{"compound": "first reaction intermediate in the aqueous-phase scission of the Si–Ge linkage of Si(GeH₃)(OH)₂–GeH₃ (modelling SiGe) by F⁻", "system": "1 further explicit water, etchant at 1 mol/L, associative path; at this point: adduct", "method": "ωB97M-V/SMD//B3LYP-D4", "WBI(Si–Ge_leaving)": 0.83, "IAO charge on the central Si atom [e]": 1.35, "IAO charge q(Ge) of the leaving atom [e]": 0.08, "new-bond Si–F Wiberg index": 0.43}
{"compound": "β-Si3N4(0001) with 6.0 F and 6.0 NH per nm²", "system": "band of the Si-F stretch of F bonded to Si (mixed with the antisymmetric Si-N stretch of NH bonded to two Si; motion of the slab's own bonds; 9 modes per cell), 1.5 nm² cell", "method": "DFT (PBEsol)", "remark": "such values missed their lab check in r2SCAN+rVV10", "intensity-weighted harmonic frequency ΣI_iω_i/ΣI_i [cm^-1]": 858}
{"compound": "tetragonal (P42/nmc) ZrO2 with Ho on 18.8% of the cation sites and compensating vacancies on 4.69% of the O sites", "system": "stress-free, one quasi-random Zr26Ho6O61 cell", "method": "r2SCAN+rVV10", "remark": "this method missed its lab check; the polar phase is strongly distorted; a more distorted form of the stress-free polar phase is lower; nearer to cubic than to tetragonal", "ΔE vs. Pca2_1 [meV per formula unit]": -73.7}
{"compound": "wurtzite gallium nitride", "space_group": "P6₃mc", "system": "Sc_Ga-V_N pair, charge -1, spin 1, about Cs symmetry, nucleus: Ga with 4 N at 1.92 to 1.95 Å, 5.42 Å from the atom with the most spin, mean of 2 alike", "method": "DD-PBE0 on HSE06 geometries", "remark": "the ground state is unsure", "⁶⁹Ga quadrupole coupling constant [MHz]": -5.59, "Voronoi atomic spin population ρ [electrons]": 0.011}